First-principles data

With r2SCAN with HSE06 band edges, we obtain for interstitial H in beta-TaON in P21/c (in the growth that favours it most) a defect formation energy with E<sub>F</sub> halfway between the VBM and CBM of 0.92 eV. Calculations on the point defect F<sub>S</sub> in ZnP<sub>2</sub>S<sub>6</sub> in #15 (at (0.11, 0.09, 0.59), Wyckoff 8f, defect E<sub>form</sub> minimized over allowed chemical potentials) with r2SCAN with HSE06 band edges yield a defect formation energy with E<sub>F</sub> halfway between the VBM and CBM of 0.90 eV. With r2SCAN+rVV10 with HSE06 band edges, we obtain for samarium on the silver site in AgMg2InSe4 in I-42m, no. 121 (in the growth that favours it most) (remark: further charges may be stable) a defect formation energy with E<sub>F</sub> halfway between the VBM and CBM of 1.97 eV. Calculations on the point defect H<sub>i</sub> in K<sub>2</sub>GeAs<sub>2</sub> in #72 (optimal growth conditions for forming the defect) with r2SCAN+rVV10 with HSE06 band edges yield a defect formation energy with E<sub>F</sub> halfway between the VBM and CBM of 1.42 eV. Calculations on the point defect V<sub>Ba</sub> in AgBa<sub>2</sub>Si<sub>3</sub> in #70 (Wyckoff site 16g, x = 0.12, y = 0.12, z = 0.0, growth conditions minimizing the defect's E<sub>form</sub>) with r2SCAN with HSE06 band edges yield a defect formation energy with E<sub>F</sub> halfway between the VBM and CBM of 1.77 eV. With r2SCAN with HSE06 band edges, we obtain for the point defect Al<sub>Zn</sub> in Sn<sub>2</sub>ZnBeAs<sub>4</sub> in #82 (optimal growth conditions for forming the defect) a defect formation energy with E<sub>F</sub> halfway between the VBM and CBM of 0.21 eV. With r2SCAN+rVV10 with HSE06 band edges, we obtain for the point defect Fe<sub>Mg</sub> in ordered Mg<sub>0.4</sub>Cd<sub>0.6</sub>Te<sub>0.2</sub>S<sub>0.8</sub> in #119 (optimal growth conditions for forming the defect) a defect formation energy with E<sub>F</sub> halfway between the VBM and CBM of 0.26 eV. With r2SCAN with HSE06 band edges, we obtain for Bi on Dy's site in DyBi2O4I in P4/mmm (in the growth that favours it most) (remark: further charges may be stable) a defect formation energy with E<sub>F</sub> halfway between the VBM and CBM of 0.08 eV. With r2SCAN with HSE06 band edges, we obtain for the point defect V<sub>O</sub> in LiC<sub>2</sub>O<sub>2</sub> in #12 (4h site at (0, 0.26, 0.5), under the most favorable growth conditions for the defect) a defect formation energy with E<sub>F</sub> halfway between the VBM and CBM of 2.43 eV. With r2SCAN+rVV10 with HSE06 band edges, we obtain for N on S's site in Cd4Te3S in Pmm2 (in the growth that favours it most) a defect formation energy with E<sub>F</sub> halfway between the VBM and CBM of 2.61 eV. With r2SCAN+rVV10 with HSE06 band edges, we obtain for the point defect Sb<sub>Sn</sub> in SnTiO<sub>3</sub> in #11 (optimal growth conditions for forming the defect) (remark: further charges may be stable) a defect formation energy with E<sub>F</sub> halfway between the VBM and CBM of 0.84 eV. Calculations on the point defect V<sub>Ba</sub> in BaMg(CO<sub>3</sub>)<sub>2</sub> (barium magnesium carbonate) in #148 (optimal growth conditions for forming the defect) with r2SCAN with HSE06 band edges (remark: further charges may be stable) yield a defect formation energy with E<sub>F</sub> halfway between the VBM and CBM of -0.52 eV. Calculations on interstitial H in Ca6HfO8 in Fm-3m (in the growth that favours it most) with r2SCAN with HSE06 band edges yield a defect formation energy with E<sub>F</sub> halfway between the VBM and CBM of 0.92 eV. With r2SCAN with HSE06 band edges, we obtain for the point defect V<sub>Se</sub> in ZnMg<sub>2</sub>SeS<sub>2</sub> in #36 (optimal growth conditions for forming the defect) a defect formation energy with E<sub>F</sub> halfway between the VBM and CBM of 2.20 eV. With r2SCAN+rVV10 with HSE06 band edges, we obtain for the point defect Ho<sub>Zn</sub> in hexagonal zinc telluride in #186 (optimal growth conditions for forming the defect) a defect formation energy with E<sub>F</sub> halfway between the VBM and CBM of 1.77 eV. With r2SCAN with HSE06 band edges, we obtain for the point defect Al<sub>Zr</sub> in ordered Hf<sub>0.5</sub>Zr<sub>0.5</sub>O<sub>2</sub> in #2 (optimal growth conditions for forming the defect) a defect formation energy with E<sub>F</sub> halfway between the VBM and CBM of 1.18 eV. With r2SCAN with HSE06 band edges, we obtain for the point defect N<sub>Ge</sub> in chalcopyrite BeGeN<sub>2</sub> (chemical potential limit: equilibrium with host decomposition phases) a defect formation energy with E<sub>F</sub> halfway between the VBM and CBM of 7.57 eV. With r2SCAN with HSE06 band edges, we obtain for the point defect V<sub>B</sub> in α-rhombohedral elemental boron (18h site at (0.14, 0.86, 0.14), under the most favorable growth conditions for the defect) a defect formation energy with E<sub>F</sub> halfway between the VBM and CBM of 2.82 eV. Calculations on the point defect B<sub>Si</sub> in Ga<sub>2</sub>SiS in #122 (optimal growth conditions for forming the defect) with r2SCAN with HSE06 band edges yield a defect formation energy with E<sub>F</sub> halfway between the VBM and CBM of 0.64 eV. With r2SCAN+rVV10 with HSE06 band edges, we obtain for the point defect V<sub>Bi</sub> in CuBiO<sub>2</sub> in #11 (optimal growth conditions for forming the defect) (remark: further charges may be stable) a defect formation energy with E<sub>F</sub> halfway between the VBM and CBM of 3.36 eV. Calculations on F on O's site in Ca4LaO(BO3)3 in Cm (site 2a at 0.17 0 0.08, in the growth that favours it most) with r2SCAN with HSE06 band edges yield a defect formation energy with E<sub>F</sub> halfway between the VBM and CBM of -0.19 eV. With r2SCAN with HSE06 band edges, we obtain for the point defect Se<sub>P</sub> in CdAsP in #24 (optimal growth conditions for forming the defect) a defect formation energy with E<sub>F</sub> halfway between the VBM and CBM of 0.83 eV. Calculations on the point defect Cr<sub>Al</sub> in Al<sub>2</sub>Ba<sub>2</sub>O<sub>5</sub> in #74 (4e (0, 0.25, 0.07), under optimal growth conditions for forming this defect) with r2SCAN with HSE06 band edges (remark: The perfect crystal gains by a distortion that a defect or a carrier set off in another calculation, so it is probably unstable at 0 K, and these numbers are for the undistorted form) yield a defect formation energy with E<sub>F</sub> halfway between the VBM and CBM of 0.65 eV. Calculations on the point defect H<sub>i</sub> in CaGaO<sub>4</sub>B in #37 (optimal growth conditions for forming the defect) with r2SCAN with HSE06 band edges yield a defect formation energy with E<sub>F</sub> halfway between the VBM and CBM of 0.69 eV.